## CN₄Ta₂W₃ (space group P3m1)
DFT (PBEsol) results
resistivity at 300 K: 44.4 μΩ cm

## CdPd₄Sc (space group F4̄3m), lattice fixed to that of ScCdNi₄
HSE06 hybrid DFT results
remark: without LO-TO splitting
highest zone-center phonon: 501 cm-1

## AgBiPb (space group P6₃mc)
r2SCAN meta-GGA results
lowest optical phonon at the zone centre (negative if imaginary): 28.24 cm⁻¹

## BrClCuLi₄N (space group Imm2), ε_biax = -0.5% in the (010) plane
DFT (PBEsol) results
remark: doubtful
static dielectric constant: 9.5

## Ga₅InSb₆ (space group P4̄m2)
HSEsol results
calculated smallest direct gap: 0.520 eV

## Ba4AuZn (space group P4/mmm)
DFT (PBEsol) results
volume: 39.5 Å³/atom

## CmPd₂ (space group Fd3̄m)
DFT-LDA results
remark: not the ground state
calculated band gap: 0.00 eV

## AsBa₄BiO₈ (space group Cmmm), +1.5% [100] uniaxial strain
HSE06 hybrid DFT results
remark: without LO-TO splitting
highest zone-center phonon: 680 cm-1

## AlCGd₃ (space group Pm3̄m), ε_biax = -3.6% in the (001) plane
SevenNet-0 (machine-learned potential) results
lowest optical phonon at the zone centre (negative if imaginary): 42.59 cm⁻¹

## Hf₂S₃Se₅Ti₂ (space group P1)
DFT-LDA results
remark: doubtful: it includes the strain energy of another functional's geometry
energy of mixing from HfTiS4 and HfTiSe4 in the C2/c structure: 5.122 meV/atom

## B₄Nb (space group Immm), lattice fixed to that of CrB₄
DFT-LDA results
calculated band gap: 0.00 eV

## BrCa₂H₃ (space group P3̄m1)
DD-RSH-CAM results
calculated band gap: 3.36 eV

## Sc4CB (space group P2/m), on the lattice of Sc4CN
r2SCAN meta-GGA results
density of states within about 0.2 eV of the Fermi level: 0.829 states/eV per atom
Drude plasma energy (mean over directions): 2.719 eV
resistivity times mean free path, ρλ (mean over directions): 16.19 10⁻¹⁶ Ω m²

## HfSe₄Sr₂ (space group Pbam)
DFT (PBEsol) results
remark: without LO-TO splitting
highest zone-center phonon: 210 cm-1

## AgS₂Sb (space group Pnma)
rVV10 results
remark: without LO-TO splitting
highest zone-center phonon: 311 cm-1

## MgAg2Te2 (space group P-3m1)
DFT (PBEsol) results
volume: 24.3 Å³/atom

## AuCuSn (space group R3̄m)
r2SCAN meta-GGA results
density of states within about 0.2 eV of the Fermi level: 0.339 states/eV per atom
Drude plasma energy (mean over directions): 7.212 eV
Drude plasma energy (in the basal plane): 7.638 eV
Drude plasma energy (along c): 6.274 eV
resistivity times mean free path, ρλ (mean over directions): 10.30 10⁻¹⁶ Ω m²
resistivity times mean free path, ρλ (in the basal plane): 9.505 10⁻¹⁶ Ω m²

## Cl₆Na₂PbSr (space group R3)
HSE06 hybrid DFT results
calculated band gap: 5.38 eV

## Ag₃Au₂CuSn₂ (space group Amm2), lattice fixed to that of Ag₃CuNi₂Sn₂
MS-PBEl results
density of states within about 0.2 eV of the Fermi level: 0.245 states/eV per atom

## hexagonal Al₄C₄Si, +1% [11̄00] uniaxial strain
PET-OMat-S+D3(BJ) (machine-learned potential) results
energy relative to the unstrained cell: 1.066 meV/atom
uniaxial stress, positive in tension: 3.068 GPa

## Au₂Cs₃I (space group Immm)
TASK results
remark: doubtful
hole mass (harmonic mean over directions): 1.921 m_e

## B2PBi (space group R3m), on the lattice of B2PSb
AM05 results
calculated band gap: 0.00 eV

## InRbS₂ (space group I4/mcm), lattice fixed to that of KInS₂
HSE06 hybrid DFT results
calculated band gap: 3.35 eV

## AlAu (space group P6₃/mmc)
HSE06 hybrid DFT results
remark: doubtful: it includes the strain energy of another functional's geometry
formation energy: -0.31 eV/atom
experiment: AlAu (β): formation enthalpy = -77.4 kJ/mol